| formula | symmetry | theory | result |
|---|---|---|---|
| FeCo2B | Pnma, no. 62 | DFT-r2SCAN | field gradient Vzz (Fe) 1.57 ×10²¹ V/m²; field gradient's asymmetry (Fe) 0.52; field gradient Vzz (Co) 3.06 ×10²¹ V/m²; field gradient's asymmetry (Co) 0.56; quadrupole coupling size (Co) 31.1 MHz; highest NQR line (Co) 6.44 MHz |
| Zr6In2N | Fm-3m, no. 225 | DFT-r2SCAN | field gradient Vzz (Zr) -13.6 ×10²¹ V/m²; field gradient's asymmetry (Zr) 0.00; quadrupole coupling size (Zr) 57.7 MHz; highest NQR line (Zr) 17.3 MHz; field gradient Vzz (In) 0.00 ×10²¹ V/m²; field gradient Vzz (N) 0.00 ×10²¹ V/m² |
| LiNb10O18 | P2_1/c, no. 14 | DFT-r2SCAN | field gradient Vzz (Li) -0.07 ×10²¹ V/m²; field gradient's asymmetry (Li) 0.87; quadrupole coupling size (Li) 0.072 MHz; highest NQR line (Li) 0.041 MHz |
| RbKWS4 | P2_1/m, no. 11 | r2SCAN+rVV10 | field gradient Vzz (Rb) 1.04 ×10²¹ V/m²; field gradient's asymmetry (Rb) 0.51; quadrupole coupling size (Rb) 3.36 MHz; highest NQR line (Rb) 1.75 MHz; field gradient Vzz (K) -1.32 ×10²¹ V/m²; field gradient's asymmetry (K) 0.96 |
| Ba3LaRuIrO9 | P6_3mc, no. 186 | DFT-r2SCAN | field gradient Vzz (La) -6.15 ×10²¹ V/m²; field gradient's asymmetry (La) 0.03; quadrupole coupling size (La) 30.6 MHz; highest NQR line (La) 6.56 MHz; field gradient Vzz (Ru) 1.25 ×10²¹ V/m²; field gradient's asymmetry (Ru) 0.05 |
| Ca4O3F2 | C2/m, no. 12 | DFT-r2SCAN | field gradient Vzz (F) 0.61 ×10²¹ V/m²; field gradient's asymmetry (F) 0.27 |
| CrFeNi | I4mm, no. 107 | DFT-r2SCAN | field gradient Vzz (Cr) -3.09 ×10²¹ V/m²; field gradient's asymmetry (Cr) 0.00; quadrupole coupling size (Cr) 11.2 MHz; highest NQR line (Cr) 5.61 MHz; field gradient Vzz (Fe) -2.35 ×10²¹ V/m²; field gradient's asymmetry (Fe) 0.00 |
| Mg2Al2Te5 | P-3m1, no. 164 | r2SCAN+rVV10 | field gradient Vzz (Mg) 0.025 ×10²¹ V/m²; field gradient's asymmetry (Mg) 0.00; quadrupole coupling size (Mg) 0.121 MHz; highest NQR line (Mg) 0.036 MHz; field gradient Vzz (Al) -2.00 ×10²¹ V/m²; field gradient's asymmetry (Al) 0.00 |
| Fe3Pd4Cu2 | C2/m, no. 12 | DFT-r2SCAN | field gradient Vzz (Cu) -1.09 ×10²¹ V/m²; field gradient's asymmetry (Cu) 0.71; quadrupole coupling size (Cu) 5.80 MHz; highest NQR line (Cu) 3.14 MHz |
| Cs3Rb3SrI8 | R-3m | r2SCAN+rVV10 | field gradient Vzz (Cs) -3.57 ×10²¹ V/m²; field gradient's asymmetry (Cs) 0.62; quadrupole coupling size (Cs) 0.296 MHz; highest NQR line (Cs) 0.061 MHz; field gradient Vzz (Rb) 1.39 ×10²¹ V/m²; field gradient's asymmetry (Rb) 0.53 |
| Hf2Co3Cu4 | Fmmm, no. 69 | DFT-r2SCAN | field gradient Vzz (Hf) 3.59 ×10²¹ V/m²; field gradient's asymmetry (Hf) 0.01; quadrupole coupling size (Hf) 293 MHz; highest NQR line (Hf) 62.7 MHz; field gradient Vzz (Cu) -3.19 ×10²¹ V/m²; field gradient's asymmetry (Cu) 0.80 |
| Ti2TaPd | P4/mmm | DFT-r2SCAN | field gradient Vzz (Ti) 1.23 ×10²¹ V/m²; field gradient's asymmetry (Ti) 0.00; quadrupole coupling size (Ti) 7.34 MHz; highest NQR line (Ti) 1.57 MHz; field gradient Vzz (Ta) 26.8 ×10²¹ V/m²; field gradient's asymmetry (Ta) 0.00 |
| Ba2MnIrO6 | Fm-3m | r2SCAN+U | field gradient Vzz (Ba) 0.00 ×10²¹ V/m²; field gradient Vzz (Mn) 0.00 ×10²¹ V/m²; field gradient Vzz (Ir) 0.00 ×10²¹ V/m²; field gradient Vzz (O) 8.88 ×10²¹ V/m²; field gradient's asymmetry (O) 0.00; quadrupole coupling size (O) 5.50 MHz |
| Ca5AgGa2 | I4/mcm | DFT-r2SCAN | field gradient Vzz (Ag) -1.09 ×10²¹ V/m²; field gradient's asymmetry (Ag) 0.00; field gradient Vzz (Ga) 3.82 ×10²¹ V/m²; field gradient's asymmetry (Ga) 0.75; quadrupole coupling size (Ga) 15.8 MHz; highest NQR line (Ga) 8.61 MHz |
| NiRhSn2 | P-3m1, no. 164 | DFT-r2SCAN | field gradient Vzz (Ni) -4.12 ×10²¹ V/m²; field gradient's asymmetry (Ni) 0.00; quadrupole coupling size (Ni) 16.1 MHz; highest NQR line (Ni) 8.07 MHz; field gradient Vzz (Rh) -9.08 ×10²¹ V/m²; field gradient's asymmetry (Rh) 0.00 |
| Rb3Sc2PaTe6 | C2/m, no. 12 | r2SCAN+rVV10 | field gradient Vzz (Sc) -0.41 ×10²¹ V/m²; field gradient's asymmetry (Sc) 0.93; quadrupole coupling size (Sc) 2.16 MHz; highest NQR line (Sc) 0.420 MHz |